Computed values

crystal  system  functional  remark  oxygen-17 quadrupolar coupling C_Q [MHz]
low-density a-InGaZnO4 (ρ = 4.75 g/cm³)  O atom (bonded to 2 Ga and 1 Zn; 3.08 Å from the defect) at an O vacancy (charge 0; the missing O was bonded to 2 In and 1 Ga; nearest metals In at 1.7 Å, Ga at 1.7 Å, In at 1.8 Å, Zn at 3.4 Å and In at 3.8 Å)  HSE06 on r²SCAN geometries  such values missed their lab check; a learned potential made the glass  5.24